First-principles data

formula & case & theory & remark & binding energy of Cl relative to a free Cl atom (positive if bound), charge state +2 before and after binding [eV] & energy required to remove the Cl atom to a free atom, with the Fermi level at the VBM of amorphous InGaZnO$_4$ [eV] & E$_b$(Cl) at E$_F$ = midgap of a-InGaZnO$_4$ (vs. free Cl atom, E$_b$ > 0 means bound) [eV] & E$_b$(Cl) at E$_F$ = E$_C$ of a-InGaZnO$_4$ (vs. free Cl atom, E$_b$ > 0 means bound) [eV] \\
\hline
an O vacancy with added Cl near the interface of amorphous SiO2 on amorphous InGaZnO4 & 0.8 Å into the amorphous InGaZnO4 from interface 1 & HISS & one site in one model; a lower structure may be missing; not checked against measurements & 0.81 & 1.30 & 1.73 & 3.51 \\